Simulation summary

polar orthorhombic hafnium(IV) oxide (space group Pca21, no. 29), silicon–vacancy complex (Si_{Hf}–V_{O}), charge +1, at a 4-fold site of O, C1 symmetry, atom: the defect's Si, with 6 O as neighbours by PBEsol at r²SCAN's lattice => Einstein frequency along the stiffest axis (all other atoms fixed) 499 cm-1
ZrSi2 (zirconium disilicide) (space group Cmcm, no. 63), phosphorus diffusing interstitially, P sits on an Si site and kicks that Si out at equilibrium, highest saddle for migration in the (010) plane, coordination 4 Si, 4 Zr, off-site Si host atoms by r2SCAN => q_Bader(P) -1.08 e, P Bader volume 19.6 Å3
aqueous [Ru(C3H4N2)2(OH)(H2O)3]²⁺ ion, octahedral, doublet, ligand bound by 2 ring N, protonated at ring N ×2; ligand, in any protonation state: imidazole by B3LYP-D4/C-PCM with 12 explicit outer waters => average Ru–N(ring) bond length 2.031 Å, mean ruthenium–oxygen distance for coordinated OH⁻ 1.972 Å, average Ru–O distance to the coordinated water molecules 2.120 Å, no. of H-bonds donated to outer H₂O 9, nHB accepted from outer-shell waters 3
GaN(0001) with 75% of the surface Ga atoms terminated by NH2 and 25% by NH3, after replacement of 5.7 NH2/nm² with Br, removal of one surface atom as GaBr3(g), 1.05 nm² surface cell by RPBE//r²SCAN+rVV10 (remark: not checked against measurements; a rebuilt layer, which a real surface needn't reach; an upper bound; the polar slab has an unscreened field) => E_rem, lowest value among the sites found, any ligands sourced from the surface 2.01 eV
unpassivated germanium (100) in the p(2×2) tilted-dimer structure, C atom (bonded to 2 H and 2 C) of intact adsorbed EtCOOH, at a coverage of 0.78/nm² by r²SCAN ΔSCF on r²SCAN+rVV10 geometries (remark: less sure, as electrons probably drifted into a level that the hole pulls down) => C 1s core-level binding energy (CLBE, from the surface's pre-adsorption vacuum level, aligned to one measured peak) 290.92 eV
the gas-phase abstraction Mo(PhEt)2 + OH → Mo(cyclo[C(CH2CH2)CHCHCHCHCH])(PhEt) + H2O, PhEt: ethylbenzene by ωB97X-D3(BJ) => reacting C-H bond length in reactant 1 1.10 Å, Mayer bond order (MBO) of the reactive C–H bond in the first reactant 0.97, atomic charge of Mo in the first reactant from Hirshfeld population analysis 0.24 e, C Hirshfeld charge (reaction site, first reactant) -0.12 e
a-InGaZnO (In:Ga:Zn = 1:2:1), Zn atom (neighbours O at 1.91, 1.96, 2.04 and 2.05 Å; nearest metal Ga at 2.98 Å; 2.41 Å from the defect) at interstitial H (charge +1; as a hydroxyl; nearest metals Zn at 2.4 Å, Ga at 2.5 Å, In at 2.7 Å, Zn at 2.8 Å and Zn at 2.9 Å) by r²SCAN ΔSCF (remark: not checked against measurements; a learned potential made the glass; without the cell's charged background, about 0.2 eV higher per unit of positive charge) => Zn 2p core-level binding energy shift relative to the Zn average in the defect-free film 0.94 eV
bulk CdTe (F-43m) in which 3.12% of the tellurium sites are occupied by nitrogen (impurity density 4.5×10²⁰ cm⁻³), non-SOC calculation, ordered array of charge-neutral dopants, undoped r2SCAN+rVV10 cell parameters by LAK on r²SCAN geometries (remark: not checked against measurements) => Fermi energy measured down from the top of the valence band in the dopant-free host with as many holes and a uniform neutralizing background 0.125 eV
YAG (yttrium aluminium garnet), erbium substituting for yttrium (Er_{Y}) by DD-RSH-CAM => dNN(Er–O) at q = 0 2.31 Å, erbium displacement from the lattice site in the 0 charge state 0.00 Å
Ca/Ta co-substituted Pca2₁ Hf0.5Zr0.5O2 (Ca on 6.25% of cation sites, Ta on 12.5% of cation sites), fully relaxed, single Hf13Zr13Ta4Ca2O64 SQS by r²SCAN+rVV10 => effective coordination number around Ta 6.5, mean interatomic distance from Ta to its bonded neighbors 2.043 Å, effective coordination number around Hf 6.7, mean interatomic distance from Hf to its bonded neighbors 2.129 Å, effective coordination number around Zr 6.6, mean interatomic distance from Zr to its bonded neighbors 2.140 Å
a-InGaZnO (In:Ga:Zn = 10:1:1), O atom (bonded to 2 In and 1 Ga; 2.85 Å from the defect) at interstitial H (charge -1; as H on metal; nearest metals In at 1.8 Å, Ga at 2.3 Å, In at 2.9 Å, In at 2.9 Å and In at 3.7 Å) by r2SCAN (remark: such values missed their lab check; a learned potential made the glass; usually not the lowest form at this charge) => ¹⁷O quadrupolar coupling constant C_Q -4.19 MHz, electric field gradient asymmetry parameter 0.26
O3 adsorbed on β-Si3N4(0001) with 6.0 Si-H and 6.0 NH per nm², coverage 0.67 per nm², intact by r²SCAN+rVV10 (remark: the gap nearly closes, so it's sensitive to the cell and method; at best metastable, as a reacted form is lower in r2SCAN+rVV10) => distortion energy of the surface on adsorption 0.03 eV, distortion energy of the adsorbate, E_dist,ads 0.06 eV, interaction energy between the distorted adsorbate and distorted surface -0.60 eV, adsorption energy contribution from nonlocal vdW correlation -0.14 eV, adsorption ΔZPE 0.01 eV, largest harmonic wavenumber of the adsorbed species 1127 cm-1